Computed values

- Ca₃V₂O₈ (space group C2/m): HSE06 hybrid DFT high-frequency dielectric constant 3.50, index of refraction (n) 1.87, optical birefringence 0.057, electronic zero-frequency reflectivity R(0) 0.092, electronic polarisability 18.2 Å³ per formula unit; vs experimental value: Ca3V2O8 (R3c): refractive index = 1.89 (single crystal, about 2% Nd)
- Bi₃InSe₆ (space group Cmc2₁): r²SCAN+rVV10 and r²SCAN elastic stiffness C11 86.2 GPa, elastic stiffness C12 29.0 GPa, elastic stiffness C13 45.9 GPa, elastic stiffness C22 75.1 GPa, elastic stiffness C23 34.7 GPa, elastic stiffness C33 77.9 GPa
- BaNi₂Ge (space group Pmmn): r2SCAN meta-GGA phonon cutoff frequency 289 1/cm, phonon band centre 147 1/cm, first-moment Debye temperature 283 K, max. phononic bandgap width 0 1/cm, phonon zero-point energy EZP 27.4 meV per atom, cV(298 K) 0.290 J g⁻¹ K⁻¹
- YPSe₃S (space group P-1), absolute temperature 600 K: r²SCAN+rVV10 phonon frequency below which 50% of the heat is carried 31 1/cm, phonon frequency below which 90% of the heat is carried 102 1/cm